Q: What does rev-vdW-DF2 give for the surface reaction cyclo[CH2CH2CH2CH2CHCH]* -> cyclo[CH2CH2CH2CHCHCH]* + H* on the (131) face of C54 TiSi2, Si/Ti-terminated, in the a < b < c setting?
A: The C-H distance in the transition state (breaking bond) is 1.69 Å, the magnitude of the transition state's imaginary frequency (rigid slab) is 702 cm-1, the net Bader charge on the adsorbate in the transition state is -1.03 e and the zero-point correction to the forward barrier is -0.15 eV.